Task: estimate the DFT-HSE06 result for substitutional In next to a native Si interstitial (In_Si–Siᵢ) in diamond cubic Si (space group Fd3̄m, #227) (charge 0, spin 1/2, about Cs symmetry, nucleus: Si with 4 Si at 2.36 to 2.37 Å, 4.35 Å from the atom with the most spin, mean of 2 alike) (remark: probably depends on the cell's size).
Answer: Voronoi atomic spin population ρ 0.017 electrons, s contribution to the site's PAW-sphere spin magnetisation 0.006 electrons and local p-channel spin population (PAW-sphere projection) 0.004 electrons